Calculated properties

At the r2SCAN+U level, CuMgSi2O6 (C2/c) shows a mean net atomic charge of Cu from Bader analysis of 1.32 e, a mean net atomic charge of Mg from Bader analysis of 1.78 e, a mean net atomic charge of Si from Bader analysis of 3.32 e and a mean net atomic charge of O from Bader analysis of -1.62 e.

At the r2SCAN level, the 119Sn Mössbauer spectrum of Sr2Ir3AgSn4 (P-4m2, No. 115) shows an average isomer shift relative to CaSnO3 or SnO2 of 1.67 mm/s.

At the r2SCAN+U level, CaCrP2O7 (P-1, No. 2) shows an average QTAIM atomic volume of Ca of 12.2 Å^3, an average QTAIM atomic volume of Cr of 11.1 Å^3, an average QTAIM atomic volume of P of 2.8 Å^3 and an average QTAIM atomic volume of O of 14.9 Å^3.

At the r2SCAN level, ScZrGa2 (Amm2, No. 38) shows a second-order elastic constant C11 of 169 GPa, a second-order elastic constant C12 of 88.3 GPa, a second-order elastic constant C13 of 45.3 GPa, a second-order elastic constant C22 of 153 GPa, a second-order elastic constant C23 of 51.9 GPa and a second-order elastic constant C33 of 229 GPa.

At the r2SCAN level, YTiAs (I4/mmm) shows a mean net atomic charge of Y from Bader analysis of 1.46 e, a mean net atomic charge of Ti from Bader analysis of 0.65 e and a mean net atomic charge of As from Bader analysis of -2.11 e.

At the r2SCAN level, NaMgHSe (R-3m, No. 166) shows a valence-band separation E_v1 − E_v2 of 0.11 eV.

According to r2SCAN, SrPt6B4 (P-3m1) has a calculated VBM–CBM gap of 0.00 eV.

At the r2SCAN level, SrRhCu3 (Cmcm, No. 63) shows a Sr 4d contribution to N(E_F) in states per eV per Sr atom of 0.40, a Rh 4d contribution to N(E_F) in states per eV per Rh atom of 0.73 and a Cu 3d contribution to N(E_F) in states per eV per Cu atom of 0.11.

At the r2SCAN level, Ca2FeNi3P4 (P-4m2) shows a (ρλ)_max (worst transport axis) of 107 ×10⁻¹⁶ Ω m².

According to r2SCAN, CuInV4S8 (I-4m2, No. 119) has a Cu–S nearest-neighbor distance of 2.27 angstrom, a V–S nearest-neighbor distance of 2.32 angstrom and an In–S nearest-neighbor distance of 2.44 angstrom.

At the r2SCAN+rVV10 level, Ba2SrAl2P4 (C2/m) shows a second-order elastic constant C46 of 1.3 GPa.

At the r2SCAN level, LaMg2PtIn (I4mm, No. 107) shows a 5s-projected electron count per In site in the occupied bands of 1.4, a mean energy of the filled indium 5s states measured from the Fermi level of -5.61 eV, a 5p-projected electron count per In site in the occupied bands of 2.8 and a mean energy of the filled indium 5p states measured from the Fermi level of -1.88 eV.

According to r2SCAN+SOC, Cs4BaF6 (R-3c, No. 167) has a SOC-induced valence-band spin splitting of 0.00 meV, a spin-splitting coefficient α_VB of 0.00 eV Å, a SOC-induced conduction-band spin splitting of 0.00 meV and a conduction band spin splitting parameter α_c of 0.00 eV Å.

According to r2SCAN, Ti4Rh3Zn (P4/mmm, No. 123) has a Ti 3d contribution to N(E_F) in states per eV per Ti atom of 1.14, a Rh 4d contribution to N(E_F) in states per eV per Rh atom of 0.41 and a Zn 3d contribution to N(E_F) in states per eV per Zn atom of 0.015.

According to r2SCAN+rVV10, Na3CrV2Te6 (C2/m) has a calculated VBM–CBM gap of 0.00 eV.

At the r2SCAN+rVV10 level, KAgTcBr6 (P-31c, No. 163) shows a zz component of the Tc electric-field-gradient tensor in its principal axis system of -0.20 ×10²¹ V/m², a quadrupole asymmetry parameter for technetium of 0.01, a magnitude of C_Q(Tc) of 0.636 MHz, a highest pure quadrupole resonance frequency of technetium of 0.106 MHz, a zz component of the Br electric-field-gradient tensor in its principal axis system of 31.5 ×10²¹ V/m² and a quadrupole asymmetry parameter for bromine of 0.31.

According to r2SCAN, LaNiZnAl (R3m, No. 160) has a (ρλ)_max (worst transport axis) of 17.7 ×10⁻¹⁶ Ω m².

At the r2SCAN level, Pt5Al (C2/m, No. 12) shows an electronic density of states at the Fermi level N(E_F) of 0.82 per eV per atom.

According to r2SCAN, Sc4Pt2In5 (P2/m, No. 10) has an atomic volume of 21.4 Å3/atom.

According to r2SCAN, NiAsP (Pmn2_1, No. 31) has a 3d-projected electron count per Ni site in the occupied bands of 8.7, a mean energy of the filled nickel 3d states measured from the Fermi level of -3.20 eV, a 4s-projected electron count per As site in the occupied bands of 1.7, a mean energy of the filled arsenic 4s states measured from the Fermi level of -11.42 eV, a 4p-projected electron count per As site in the occupied bands of 3.4 and a mean energy of the filled arsenic 4p states measured from the Fermi level of -4.08 eV.

At the r2SCAN+rVV10 level, BiPoCl (P3m1, No. 156) shows an electron DOS mass m_de of 0.15 mₑ, an effective conduction band density of states (300 K) of 1.5e+18 cm⁻³, an E_CB2 − E_CB1 of 1.17 eV, a m_h of 0.61 mₑ, a m_dh* of 0.83 mₑ and an effective density of states at the valence band edge at 300 K of 1.9e+19 cm⁻³.

According to HSE06, Cm3NbO7 (Cmcm, No. 63) has a calculated VBM–CBM gap of 3.71 eV.

At the r2SCAN+rVV10 level, Tl3RuBr6 (P2_1/c, No. 14) shows a zz component of the Ru electric-field-gradient tensor in its principal axis system of 15.5 ×10²¹ V/m², a quadrupole asymmetry parameter for ruthenium of 0.79, a magnitude of C_Q(Ru) of 173 MHz and a highest pure quadrupole resonance frequency of ruthenium of 47.3 MHz.

According to r2SCAN, Rb2Li3Cl5 (Immm) has a calculated minimum direct band gap of 5.37 eV.